PBEsol run on AlCu (P21/m), +1% (010) biaxial strain finished: longest distance from Al to its first shell of neighbours = 2.968 Å, strain normal to the (010) plane = -0.826 %
r2SCAN run on CuAl7 (C2/m), -2.4% (001) biaxial strain finished: longest distance from Al to its first shell of neighbours = 2.846 Å, strain normal to the (001) plane = 2.273 %
PBEsol run on Ga2AlN3 (Cmc21), -1.6% (001) biaxial strain finished: longest distance from Al to its first shell of neighbours = 1.892 Å, strain normal to the (001) plane = 0.798 %
PBEsol run on orthorhombic perovskite ScAlO3, -1.5% [001] uniaxial strain finished: longest distance from Al to its first shell of neighbours = 1.921 Å, mean transverse strain = 0.415 %
PBE run on Y2Al3BN6 (Cm), P = 1.5 GPa finished: longest distance from Al to its first shell of neighbours = 2.011 Å, change in volume = -1.331 %
LDA run on ordered Ga0.2Al0.8As (Imm2), +0.5% [001] uniaxial strain finished: longest distance from Al to its first shell of neighbours = 2.446 Å, mean transverse strain = -0.166 %
PBE run on Ti3Ru2Al3 (Pmm2), -1.6% [100] uniaxial strain finished: longest distance from Al to its first shell of neighbours = 3.230 Å, mean transverse strain = 0.627 %
PBEsol run on Ga2AlAs3 (Imm2) finished: longest distance from Al to its first shell of neighbours = 2.459 Å
PBEsol run on In2Al2N3As (Cm), -2.4% [010] uniaxial strain finished: longest distance from Al to its first shell of neighbours = 2.010 Å, mean transverse strain = 0.788 %
PBE run on NiAl7 (Cmmm), -1% [100] uniaxial strain finished: longest distance from Al to its first shell of neighbours = 3.127 Å, mean transverse strain = 0.310 %
PBEsol run on Sc2GaAlO6 (Cm), -0.75% [100] uniaxial strain finished: longest distance from Al to its first shell of neighbours = 2.003 Å, mean transverse strain = 0.215 %
LDA run on Mg3Al4 (C2/m), +2% (001) biaxial strain finished: longest distance from Al to its first shell of neighbours = 3.285 Å, strain normal to the (001) plane = -1.895 %
PBEsol run on BaIn2Al2 (Imm2) finished: longest distance from Al to its first shell of neighbours = 2.872 Å
PBEsol run on Ir2CoAl3 (C2/m), +1.2% uniaxial strain along [010] finished: longest distance from Al to its first shell of neighbours = 3.093 Å, mean transverse strain = -0.329 %
PBEsol run on CdAl2Se2Te2 (C2), -3% (001) biaxial strain finished: longest distance from Al to its first shell of neighbours = 2.622 Å, strain normal to the (001) plane = 2.427 %
PBE run on Al2TaNbO8 (Cm), -3% (001) biaxial strain finished: longest distance from Al to its first shell of neighbours = 1.932 Å, strain normal to the (001) plane = 4.332 %